DFT results

With r2SCAN, we obtain for interstitial Ca at the perfect 60° dislocation in silicon [#227] (Burgers vector 1/2⟨110⟩, line along ⟨110⟩, glide plane (111), core structure: glide set, with a 5/7 ring and its core atoms paired along the line, one defect per 15.4 Å of line) (remark: this method missed its lab check) a binding energy to the dislocation (positive = attractive) at a Fermi level 0.21 eV above the VBM of 2.92 eV and a binding energy to the dislocation (positive = attractive) at a Fermi level 0.34 eV above the VBM of 2.92 eV.
Calculations on Ga on Si's site at the C core of the 30° Shockley partial in silicon carbide [#216] (Burgers vector 1/6⟨112⟩, line along ⟨110⟩, glide plane (111), core structure: glide set, with its core atoms paired along the line, one defect per 12.3 Å of line) with r2SCAN (remark: this method missed its lab check in Si) yield a binding energy to the dislocation (positive = attractive) at a Fermi level 0.49 eV above the VBM of 0.55 eV and a binding energy to the dislocation (positive = attractive) at a Fermi level 1.72 eV above the VBM of 0.45 eV.
With r2SCAN, we obtain for Ni on Ga's site at the Ga core of the perfect 60° dislocation in gallium arsenide [#216] (Burgers vector 1/2⟨110⟩, line along ⟨110⟩, glide plane (111), core structure: glide set, with a 5/7 ring and a single period, one defect per 16.0 Å of line) (remark: this method missed its lab check in Si; includes the potential of a charged line, which depends on the cell) a binding energy to the dislocation (positive = attractive) at a Fermi level 0.16 eV above the VBM of 0.76 eV and a binding energy to the dislocation (positive = attractive) at a Fermi level 0.72 eV above the VBM of 0.56 eV.
Calculations on interstitial F at the P core of the 30° Shockley partial in indium phosphide [#216] (Burgers vector 1/6⟨112⟩, line along ⟨110⟩, glide plane (111), core structure: glide set, with its core atoms paired along the line, one defect per 16.7 Å of line) with HSE06 on r2SCAN geometries (remark: the same calculation in r2SCAN missed its lab check in Si; includes the potential of a charged line, which depends on the cell) yield a binding energy to the dislocation in charge state -1 (positive = attractive) of 0.80 eV.